Task: estimate the WC result for a (001) film of Cu (about 11 Å thick, with Co for the outermost Cu).
Answer: density of electronic states g(E) within roughly 0.2 eV on either side of the Fermi level 0.928 states/eV per atom, spin polarization near the Fermi level -64.43 % and highest spin moment of any atom 1.899 μ_B

Task: estimate the PET-OMAD-S (machine-learned potential) result for the (110) face of lithium silver chloride (LiAgCl2) (P4/mmm, #123) (5.3 Å film).
Answer: E_surf 0.13 J/m²

Task: estimate the DFT (PBEsol) result for the (100) face of titanium niobium silicide (TiNbSi4) (Pmma, #51) (7.1 Å film).
Answer: E_surf 1.73 J/m²

Task: estimate the DFT (PBEsol) result for Ta substituting for Ti in C54 TiSi2 (Fddd) (1 in 12).
Answer: density of electronic states g(E) within roughly 0.4 eV on either side of the Fermi level 0.340 states/eV per atom